DFT results

We ran GGA-PBE on the (103) face of CuZnTe2 [I-42d] and found that its surface energy is 0.31 J/m2. We ran GGA-PBE on the (0001) face of hcp Y [P63/mmc] and found that its surface energy is 1.01 J/m2. We ran r2SCAN+rVV10 on the (0001) face of CsPd3Tl2 [P-3m1] and found that its surface energy is 0.44 J/m2. We ran r²SCAN on the (110) surface of TiBe [Pm-3m] and found that its surface energy is 2.67 J/m2. We ran r2SCAN+rVV10 on the (11-2) face of InCl3 [C2/m] and found that its surface energy is 0.23 J/m2. When the (110) face of half-Heusler NiZnSb (no spin) is calculated with GGA-PBE, the surface energy is 0.86 J/m2. We ran r2SCAN+rVV10 on the (001) face of NaThPb4 [P4/mmm] (another cut) and found that its surface energy is 0.62 J/m2. We ran r²SCAN on the (11-20) surface of AcInSi [P-6m2] and found that its surface energy is 0.66 J/m2. When the (110) face of Ba2Rh [Fm-3m] is calculated with r2SCAN+rVV10, the surface energy is 0.61 J/m2. When the (100) face of Bi2NF3 [P-4m2] is calculated with r2SCAN+rVV10 (remark: perhaps lowered by a distortion), the surface energy is 0.36 J/m2. When the (100) face of RhInSn [I4/mmm] is calculated with r²SCAN, the surface energy is 0.96 J/m2. When the (100) surface of ZrPdBi [F-43m] (another cut) is calculated with r2SCAN+rVV10, the surface energy is 1.16 J/m2.